First-principles data

With r2SCAN, we obtain for ScPd$_{2}$Pt$_{5}$ [I4/mmm] a zz component of the Sc electric-field-gradient tensor in its principal axis system of -0.60 ×10²¹ V/m², a η of the EFG at Sc of 0.00, a size of the Sc NMR quadrupolar coupling C$_{Q}$ of 3.20 MHz, a highest pure quadrupole resonance frequency of scandium of 0.686 MHz, a zz component of the Pd electric-field-gradient tensor in its principal axis system of 0.79 ×10²¹ V/m² and a η of the EFG at Pd of 0.00. With r2SCAN, we obtain for SrCo$_{2}$Al$_{9}$ [P6/mmm] a zz component of the Sr electric-field-gradient tensor in its principal axis system of -1.66 ×10²¹ V/m², a η of the EFG at Sr of 0.00, a size of the Sr NMR quadrupolar coupling C$_{Q}$ of 12.2 MHz, a highest pure quadrupole resonance frequency of strontium of 2.04 MHz, a zz component of the Co electric-field-gradient tensor in its principal axis system of -2.72 ×10²¹ V/m² and a η of the EFG at Co of 0.00. With r2SCAN, we obtain for Hf$_{3}$Ni$_{2}$Zn$_{9}$ [Immm] a zz component of the Ni electric-field-gradient tensor in its principal axis system of 2.68 ×10²¹ V/m², a η of the EFG at Ni of 0.42, a size of the Ni NMR quadrupolar coupling C$_{Q}$ of 10.5 MHz and a highest pure quadrupole resonance frequency of nickel of 5.41 MHz. With r2SCAN+rVV10, we obtain for Cs$_{2}$Zn$_{3}$SiAs$_{4}$ [C222] a zz component of the As electric-field-gradient tensor in its principal axis system of 10.4 ×10²¹ V/m², a η of the EFG at As of 0.20, a size of the As NMR quadrupolar coupling C$_{Q}$ of 78.1 MHz and a highest pure quadrupole resonance frequency of arsenic of 39.3 MHz.